First-principles data

formula  space group  case  functional  remark  result
regular near-interface Si-Si bond in a nitrided-SiO₂/Si(001) stack  -  1.2 Å into the Si from interface 1, total charge 0, reaction: Si-Si + NH3 → Si-NH2 + H-Si  HISS  one path at one site in one model; not checked against measurements  energy of the initial state relative to the neutral site alone and NH3 in the gas 0.14 eV; energy of the transition state relative to the neutral site alone and NH3 in the gas 2.47 eV; energy of the final state relative to the neutral site alone and NH3 in the gas 0.85 eV
amorphous In-Ga-Zn-O (In:Ga:Zn = 1:1:4)  -  Zn atom (bonded to 4 O; 3.80 Å from the defect) at an O vacancy holding one H (charge +1; as H on metal; the missing O was bonded to 1 In and 3 Zn; nearest metals Zn at 1.9 Å, Zn at 1.9 Å, Zn at 1.9 Å, In at 2.4 Å and Zn at 3.4 Å)  r2SCAN  such values missed their lab check; a learned potential made the glass  quadrupole coupling C_Q of ⁶⁷Zn -13.5 MHz; field-gradient asymmetry η 0.62
Cl atom elimination from MoCl₂Br₃ upon gas-phase electron capture to leave the MoClBr₃⁻ anion  -  -  ωB97M-V//ωB97X-D3(BJ)  not checked against measurements  thermochemical threshold energy at 0 K -1.37 eV
non-crystalline SiO₂ bearing 4.1 surface OH groups per nm²  -  reaction O-H* + SiMe(OMe)3 → O-SiMe(OMe)2* + MeOH (first ligand exchange), computational cell spanning 1.45 nm^2  HSE06-D3(BJ)//r2SCAN+rVV10 with a CCSD(T) cluster correction  not checked against measurements; one patch of a glass that a learned potential made  adsorption energy before reaction (negative if bound) -1.33 eV; reaction energy (from the separated reactants to the separated products) -0.90 eV; reaction energy (from the separated reactants to the adsorbed products, before desorption) -1.27 eV; desorption energy of the gaseous product 0.37 eV
MoCl₅ on clean Ge(100)-p(2×2) with buckled dimers  -  molecular adsorption, coverage 0.78 nm⁻²  r2SCAN+rVV10  -  shortest bond from adsorbate Cl to surface Ge 2.35 Å; largest change in Mo-Cl bond length on adsorption 0.247 Å
the gas-phase reaction SbH2(OMe) → SbH + MeOH  -  -  transition-state theory on ωB97M-V//PBE0-D3(BJ)  not checked against measurements; the products need a change of spin  log10 of the high-pressure rate constant in s⁻¹ (200 °C) -8.6; log10 of the high-pressure rate constant in s⁻¹ (300 °C) -4.8; log10 of the high-pressure rate constant in s⁻¹ (400 °C) -2.0
IGZO (InGaZnO₄)  #10  Oᵢ-Sn_{In}, row-ordered Ga/Zn, charge state +1, C1 symmetry  r2SCAN  the structure may be metastable in r2SCAN  bond length O-O (at the defect) 1.441 Å; net spin moment 0 μB
TiCl₄ + SiH₂I₂ → TiCl₃I + SiH₂ClI (gas-phase ligand exchange)  -  -  transition-state theory with Eckart tunneling on ωB97M-V//ωB97X-D3(BJ)  not checked against measurements  log10 of the reaction probability per collision (100 °C, high-pressure limit) -20.1; log10 of the reaction probability per collision (200 °C, high-pressure limit) -17.0; log10 of the reaction probability per collision (300 °C, high-pressure limit) -15.0; log10 of the reaction probability per collision (400 °C, high-pressure limit) -13.5